Calculated properties

## Ba<sub>2</sub>OTe in #129, biaxially strained by -3% in the (001) plane
optB86b-vdW results
strong-absorption edge at α = 10 × 10⁴ cm⁻¹: 2.853 eV
reflectivity R(λ = 589 nm): 21.95 %
refractive index at 589 nm: 2.748
optical extinction coefficient at a wavelength of 589 nm: 0.185
refractive index at 193 nm: 1.920
optical extinction coefficient at a wavelength of 193 nm: 1.890